DFT results

| Formula | Case | Method | Remark | Reaction energy for dissociation at 0 K [eV] |
|---|---|---|---|---|
| gas-phase dissociation WF5(NEtMe)⁺ → WF5 + NEtMe⁺ (rearranged) | - | ωB97M-V//ωB97X-D3(BJ) | not checked against measurements; the ion is at best metastable | -0.90 |
| RhH2F⁻(g) → RhH2(g) + F⁻(g) | - | ωB97M-V//ωB97X-D3(BJ) | not checked against measurements | 2.51 |
| gas-phase fragmentation of the loose ion–neutral complex NF2Br⁻ to Br⁻ + NF2 | - | ωB97M-V//ωB97X-D3(BJ) | not checked against measurements | 0.16 |
| gas-phase dissociation RhI3⁺ (rearranged) → RhI2⁺ (rearranged) + I | - | ωB97M-V//ωB97X-D3(BJ) | not checked against measurements; unsure, as CCSD(T) disagrees; includes a large, rough spin-orbit shift; a ground state's spin is unsure | 1.24 |
| the gas-phase dissociation Hf(NMe2)2(OH)⁻ → Hf(NMe2)2⁻ + OH | - | ωB97M-V//ωB97X-D3(BJ) | not checked against measurements | 5.70 |
| the gas-phase dissociation C6F14⁻ (much stretched) → CF3CF2CFCF2CF2CF3⁻ + F | parent molecule: perfluorohexane | ωB97M-V//ωB97X-D3(BJ) | not checked against measurements | 2.06 |
| gas-phase dissociation Co(CO)(NO)(CNMe)⁺ → Co(CO)(CNMe)⁺ + NO | CNMe: methyl isocyanide | ωB97M-V//ωB97X-D3(BJ) | not checked against measurements; spin-contaminated | 0.78 |
| the gas-phase dissociation HfO(OH)2⁺ → HfO(OH)⁺ + OH | - | ωB97M-V//ωB97X-D3(BJ) | not checked against measurements | 3.35 |
| gas-phase dissociation GeHMe⁺ → GeMe + H⁺ | - | ωB97M-V//ωB97X-D3(BJ) | not checked against measurements | 7.99 |
| SbO2Cl⁻(g) → SbO2(g) + Cl⁻(g) | - | ωB97M-V//ωB97X-D3(BJ) | not checked against measurements | 2.34 |
| gas-phase dissociation Co2(CO)8⁻ (rearranged) → Co(CO)4⁻ + Co(CO)4 | - | ωB97M-V//ωB97X-D3(BJ) | not checked against measurements; the double hybrid and the other functionals disagree; spin-contaminated | 0.32 |
| gas-phase dissociation GaH2(NHMe)⁻ → GaH2⁻ + NHMe | - | ωB97M-V//ωB97X-D3(BJ) | not checked against measurements; the ion is at best metastable | 2.32 |
| gas-phase dissociation Sr(C5Me5)⁺ → Sr⁺ + C5Me5 | - | ωB97M-V//ωB97X-D3(BJ) | not checked against measurements | 3.64 |
| gas-phase dissociation CuCl(CNMe)⁺ → Cu(CNMe) + Cl⁺ | CNMe: methyl isocyanide | ωB97M-V//ωB97X-D3(BJ) | not checked against measurements; unsure, as CCSD(T) disagrees; the double hybrid and the other functionals disagree | 9.27 |
| RuF⁺ + Cl dissociation pathway of isolated RuFCl⁺ | - | ωB97M-V//ωB97X-D3(BJ) | not checked against measurements | 2.32 |
| formation of the F⁺ fragment ion from gaseous SnF2(NH2)2⁺ by neutral loss of SnF(NH2)2 | - | ωB97M-V//ωB97X-D3(BJ) | not checked against measurements | 12.62 |
| unimolecular decomposition of the isolated W(CO)2(PH3) cation to W(CO)(PH3) + CO⁺ | - | ωB97M-V//ωB97X-D3(BJ) | not checked against measurements; a ground state's spin is unsure | 9.89 |
| SiH2I⁺ + H dissociation pathway of isolated SiH3I⁺ | - | ωB97M-V//ωB97X-D3(BJ) | not checked against measurements | 1.96 |
| gas-phase dissociation SiHMe(OEt)⁺ → SiMe(OEt) + H⁺ | - | ωB97M-V//ωB97X-D3(BJ) | not checked against measurements | 9.36 |
| gas-phase dissociation HfMeCl⁺ → HfMe + Cl⁺ | - | ωB97M-V//ωB97X-D3(BJ) | not checked against measurements | 11.17 |
| gas-phase dissociation EtCp⁻ → C5H4⁻ (SMILES [C]1C=CC=C1) + C2H5 | parent molecule: ethylcyclopentadienyl radical | ωB97M-V//ωB97X-D3(BJ) | not checked against measurements | 4.41 |
| gas-phase dissociation Ge(OH)(OtBu)⁻ → Ge(OH) + OtBu⁻ | - | ωB97M-V//ωB97X-D3(BJ) | not checked against measurements | 2.36 |
| the gas-phase dissociation InMe(NHMe)⁺ → In(NHMe) + CH3⁺ | - | ωB97M-V//ωB97X-D3(BJ) | not checked against measurements | 4.46 |
| gas-phase dissociation ZrCl2(OMe)2⁻ → ZrCl(OMe)2 + Cl⁻ | - | ωB97M-V//ωB97X-D3(BJ) | not checked against measurements | 1.98 |